Calculated properties

| crystal | system | theory | remark | ⁷¹Ga quadrupole coupling constant (C_Q) [MHz] |
|---|---|---|---|---|
| low-density non-crystalline InGaZnO₄ (mass density 5.24 g/cm³) | Ga atom (bonded to 3 O and 1 H; to 4 O without the defect; 1.85 Å from the defect) at an O vacancy holding two H (charge 0; as two H on metals; the missing O was bonded to 2 Ga and 1 Zn; nearest metals Ga at 1.7 Å, Ga at 1.9 Å, Zn at 3.4 Å, In at 3.9 Å and Ga at 4.1 Å) | LAK on r2SCAN geometries | such values missed their lab check; a learned potential made the glass | 33.6 |